First-principles data

Calculations on Hf₃ZrPd₄Ge₄ (space group Pm) (+1% equibiaxial strain in (001), other strain components zero) with PBEsol yield an E_strain of 3.830 meV atom⁻¹ and an average of the two in-plane principal stresses (tension taken as positive) of 3.627 GPa.

With EAM (force field), we obtain for Ta3W2Mo3 (space group Pmmm) (-1% biaxial strain in the (001) plane) an E_strain of 3.894 meV atom⁻¹ and an average of the two in-plane principal stresses (tension taken as positive) of -3.796 GPa.

With r²SCAN, we obtain for KNa2YCl6 (space group R3) (+1.5% biaxial strain in the (0001) plane) an E_strain of 0.997 meV atom⁻¹ and an average of the two in-plane principal stresses (tension taken as positive) of 0.501 GPa.

With PBEsol, we obtain for beta-TaNO (applied [001]–[010] shear of +2.25%) an E_strain of 1.930 meV atom⁻¹ and a shear component of the stress tensor of 2.596 GPa.

Calculations on Ge4SeTe3 (space group Cm) (-2.4% biaxial strain in the (001) plane) with PET-OMAD-S (machine-learned potential) yield an E_strain of 5.085 meV atom⁻¹ and an average of the two in-plane principal stresses (tension taken as positive) of -1.213 GPa.

With SevenNet-l3i5 (machine-learned potential), we obtain for alpha-Al₄SiC₄ ([0001] axis strained uniaxially by -2%) an E_strain of 4.339 meV atom⁻¹ and an applied uniaxial stress (σ > 0 for tension) of -5.991 GPa.

With PBEsol, we obtain for VCu₈ (space group I4/mmm) (+4.5% axial strain along [001] at fixed cross-section) (remark: not the ground state; doubtful) an E_strain of 13.00 meV atom⁻¹.

Calculations on Dy2CuGa (space group P4/mmm) (-0.75% uniaxial strain along [001]) with SevenNet-l3i5 (machine-learned potential) (remark: not the ground state) yield an E_strain of 0.187 meV atom⁻¹ and an applied uniaxial stress (σ > 0 for tension) of -0.370 GPa.

With r2SCAN+D3(BJ), we obtain for WMoSSe₂Te (space group P3m1) (biaxial ε∥ = +2%, (0001) plane) an E_strain of 10.83 meV atom⁻¹ and an average of the two in-plane principal stresses (tension taken as positive) of 4.082 GPa.

With r²SCAN, we obtain for La₇YO₁₂ (space group Pm) (+1.6% equibiaxial strain in (001), other strain components zero) an E_strain of 5.654 meV atom⁻¹ and an average of the two in-plane principal stresses (tension taken as positive) of 3.767 GPa.

Calculations on ordered Sn₀.₅Si₀.₃₇₅Ge₀.₁₂₅ (space group P3m1) (+1.5% equibiaxial strain in (0001), other strain components zero) with r²SCAN yield an E_strain of 5.654 meV atom⁻¹ and an average of the two in-plane principal stresses (tension taken as positive) of 2.210 GPa.

With PBEsol, we obtain for Ca2H3Br (space group P-3m1) (+1.6% uniaxial strain along [0001]) an E_strain of 0.926 meV atom⁻¹ and an applied uniaxial stress (σ > 0 for tension) of 1.279 GPa.

With r²SCAN, we obtain for Ag5Cu3 (space group Amm2) (+1.6% uniaxial strain along [010], other dimensions held) (remark: doubtful) an E_strain of 1.876 meV atom⁻¹.

With PBEsol, we obtain for Cu₂CdGeTe₄ (space group I4̄) (biaxial ε∥ = -3%, (001) plane) an E_strain of 10.58 meV atom⁻¹ and an average of the two in-plane principal stresses (tension taken as positive) of -1.971 GPa.

With WC, we obtain for Mg3BN3 (space group P4/mmm) (+1.5% biaxial strain in the (100) plane) an E_strain of 4.594 meV atom⁻¹ and an average of the two in-plane principal stresses (tension taken as positive) of 4.397 GPa.

Calculations on FeRh2S4 (space group P-1) (-1% uniaxial strain along [001]) with PET-OMat-S (machine-learned potential) yield an E_strain of 0.578 meV atom⁻¹ and an applied uniaxial stress (σ > 0 for tension) of -1.192 GPa.

Calculations on Cu₂CdSnTe₄ (space group I4̄2m) ([110] axis strained uniaxially by +1%) with PBEsol yield an E_strain of 0.468 meV atom⁻¹ and an applied uniaxial stress (σ > 0 for tension) of 0.554 GPa.

With r²SCAN, we obtain for Pt₃O₄ (space group Pm3̄n) ([001] axis strained uniaxially by -0.5%) an E_strain of 0.239 meV atom⁻¹ and an applied uniaxial stress (σ > 0 for tension) of -1.086 GPa.

With MACE-MPA-0 (machine-learned potential), we obtain for Ti6Fe2Co3Ir (space group I4mm) (-3% biaxial strain in the (110) plane) an E_strain of 14.49 meV atom⁻¹ and an average of the two in-plane principal stresses (tension taken as positive) of -5.536 GPa.

Calculations on MgGeN2 (space group R-3m) (+0.5% uniaxial strain along [1-100]) with PET-OMat-S+D3(BJ) (machine-learned potential) yield an E_strain of 0.282 meV atom⁻¹ and an applied uniaxial stress (σ > 0 for tension) of 1.922 GPa.

With PBEsol, we obtain for LaAlTiO₅ (space group C2/c) (biaxial ε∥ = +3%, (001) plane) an E_strain of 15.98 meV atom⁻¹ and an average of the two in-plane principal stresses (tension taken as positive) of 6.819 GPa.

Calculations on α-B₂O₃ (space group P3₁21) ([0001] axis strained uniaxially by +3%) with PBEsol yield an E_strain of 0.645 meV atom⁻¹ and an applied uniaxial stress (σ > 0 for tension) of 1.285 GPa.

With r2SCAN+D3(BJ), we obtain for Nb₂CSe₂ (space group R3̄m) (+2% equibiaxial strain in (0001), other strain components zero) an E_strain of 12.74 meV atom⁻¹ and an average of the two in-plane principal stresses (tension taken as positive) of 5.785 GPa.

With MACE-MPA-0 (machine-learned potential), we obtain for La2CuAu3Sn4 (space group P-4m2) (+1.6% biaxial strain in the (110) plane, other dimensions held) an E_strain of 6.248 meV atom⁻¹ and an average of the two in-plane principal stresses (tension taken as positive) of 2.450 GPa.